Simulation summary

| formula | symmetry | method | calculated band-gap energy [eV] |
|---|---|---|---|
| AgIn2AsTe2 | I-4m2, #119 | QSGW | 0.74 |